At the r2SCAN+rVV10 level, the reaction O-InMe(dmp)* + O3 → O-In(dmp)(OOOMe)* (oxidant's insertion; following O-H* + InMe2(dmp) → O-InMe(dmp)* + CH4; the grafted In is bonded to one O of the surface; dmp = 3-dimethylaminopropyl) on hydroxylated α-cristobalite SiO2(101) with 4.9 single silanols per nm² (1.63 nm² cell) shows an In–O distance for the bond formed in the reaction, in the product of 2.08 Å and a C–O distance for the bond formed in the reaction, in the product of 1.42 Å.

According to r2SCAN+rVV10, the reaction O-InMe(dmp)* + H2O → O-In(OH)(dmp)* + CH4 (co-reactant's ligand exchange; following O-H* + InMe2(dmp) → O-InMe(dmp)* + CH4; the grafted In is bonded to one O and one OH of the surface; dmp = 3-dimethylaminopropyl) on hydroxylated wz-ZnO(0001) with 5.6 bridging OH per nm² (1.08 nm² cell) (remark: other bonds change too; the polar slab has an unscreened field; the reference surface relaxed to a lower form) has an In–O distance for the bond formed in the reaction, in the product of 2.10 Å and a H–O distance for the bond formed in the reaction, in the product of 0.97 Å.

At the r2SCAN+rVV10 level, the reaction O-H* + InCl3 → O-InCl2* + HCl (first ligand exchange) on (-111) surface of monoclinic HfO2, hydroxylated with 2.3 terminal and 2.3 bridging OH per nm² (1.31 nm² cell) shows a final length of the In-O bond formed in the reaction of 2.00 Å.